DFT results

Compound; Symmetry; Theory; Formation energy [eV per atom]
CrFe; #129; r²SCAN; 0.21
Li6CaBr8; #225; r²SCAN; -1.83
Ca[B(OH)4]2·2H2O; #13; r²SCAN+rVV10; -1.61
Rb3LuP2; #72; r²SCAN+rVV10; -0.80
Y2Co2Al; #71; r²SCAN; -0.27
Pd5CuAl4; #123; r²SCAN; -0.78
RbCaI3; #63; r²SCAN+rVV10; -1.82
K2PaI2Br4; #12; r²SCAN+rVV10; -1.71